Computed values

Task: estimate the HSE06 hybrid DFT result for the (100) surface of MnNiP (P4/nmm) (8.4 Å film).
Answer: electron work function 4.56 eV

Q: What does HISS give for a (110) slab of NbRh$_2$Al (roughly 8 Å in thickness, outermost Al sites occupied by Cd)?
A: The electron work function is 4.52 eV.

Task: estimate the SG4 result for Y$_2$GeSb(001) surface (Cmcm) (6.1 Å thin film).
Answer: electron work function 3.34 eV

Q: What does DFT (PBEsol) give for YRh$_4$Ge$_2$(001) surface (P4$_2$/mnm) (5.8 Å thin film)?
A: The electron work function is 4.50 eV.

Q: What does HSE06 hybrid DFT give for Mg$_2$Sc$_2$Ag$_3$(0001) surface (R-3m) (7.1 Å thin film) (remark: doubtful)?
A: The electron work function is 3.72 eV.

Q: What does r2SCAN meta-GGA give for AuAsTe(100) surface (C2/m) (17.7 Å thin film)?
A: The electron work function is 4.73 eV.

Q: What does r2SCAN meta-GGA give for Mg$_4$IrPdIn$_2$(11-20) surface (P-6m2) (6.9 Å thin film)?
A: The electron work function is 4.13 eV.

Task: estimate the r2SCAN+SOC result for CaRuB(101) surface (P4/nmm) (10.6 Å thin film).
Answer: electron work function 3.89 eV

Task: estimate the vdW-DF3-opt1 result for CaInF$_6$(001) surface (Fm-3m) (12.9 Å thin film).
Answer: electron work function 9.77 eV

Q: What does DFT (PBEsol) give for SrFeB(100) surface (P4/nmm) (7.4 Å thin film)?
A: The electron work function is 3.09 eV.

Q: What does r2SCAN+rVV10 give for TiTe(001) surface (Pnma) (10.0 Å thin film)?
A: The electron work function is 4.11 eV.

Task: estimate the HSE06 hybrid DFT result for the (101) surface of Ga-III (I4/mmm) (9.5 Å film) (remark: doubtful).
Answer: electron work function 3.95 eV
Experiment gives Ga (phase not stated) a work function of 4.2 eV (polycrystal or average over low-index faces).

Task: estimate the r2SCAN+SOC result for YPd$_2$Ga(110) surface (Pnma) (7.6 Å thin film).
Answer: electron work function 3.94 eV

Q: What does r2SCAN meta-GGA give for a sheet of MoSn4S10 (C2/m) (2 layers) (remark: doubtful: the cells may differ in a second way, such as a distortion that only some of them made, so their differences needn't come from the stated change)?
A: The electron work function is 6.27 eV.

Task: estimate the HSE12s result for Ca$_2$AgGaN(001) surface (P2$_1$/m) (14.7 Å thin film).
Answer: electron work function 2.46 eV

Q: What does r2SCAN meta-GGA give for Sc$_5$C(11-20) surface (R-3m) (4.9 Å thin film)?
A: The electron work function is 3.15 eV.

Task: estimate the DFT (PBEsol) result for the (010) surface of MnFeB2 (Amm2) (8.7 Å film).
Answer: electron work function 4.71 eV

Q: What does DFT (PBEsol) give for Nb$_2$WMo$_6$(100) surface (C2/m) (6.1 Å thin film)?
A: The electron work function is 3.99 eV.

Q: What does r2SCAN meta-GGA give for KLaNb$_2$O$_6$(100) surface (I-42m) (5.6 Å thin film)?
A: The electron work function is 2.86 eV.

Task: estimate the HSE06 hybrid DFT result for Pt$_6$Ga$_8$Si(0001) surface (R-3) (10.5 Å thin film).
Answer: electron work function 4.11 eV

Q: What does r2SCAN meta-GGA give for Co$_2$NiCu(11-20) surface (R3m) (7.4 Å thin film)?
A: The electron work function is 4.40 eV.

Task: estimate the r2SCAN+rVV10 result for the (10-11) surface of Y2Ni2Se (R-3m) (13.4 Å film).
Answer: electron work function 2.83 eV

Task: estimate the HSE06 hybrid DFT result for the (101) surface of Ca3Ag2 (P4/mbm) (11.4 Å film).
Answer: electron work function 2.96 eV

Task: estimate the HSE06 hybrid DFT result for MnCu$_4$S$_5$(100) surface (I-4) (4.0 Å thin film) (remark: doubtful).
Answer: electron work function 5.76 eV